crystal	symmetry	system	theory	remark	calculated band gap [eV]
FeTaO4	I-4m2	-2.4% biaxial strain in the (001) plane	HSE06	-	3.43
WDyO4	#65	-	PBEsol+U	-	0.00
Mg2MoWSe8	C2	-	r2SCAN	doubtful: the gap is so narrow that the bands may be crossed or inverted	0.10
Ta2SiGe	Amm2	-	HSE06	-	0.00
ordered CaTiSn0.5Si0.5O5	#5	-	PBEsol	-	2.67
ordered In0.5Ga0.5As0.25P0.75	#160	external pressure of 0.5 GPa	SOGGA	-	0.00
AlCdSiN3	#4	+1.5% biaxial strain parallel to (100)	GLLB-SC	-	3.38
CdBe3S3Se	#160	in the unit cell of Be3ZnS3Se	SOGGA11-X	-	3.62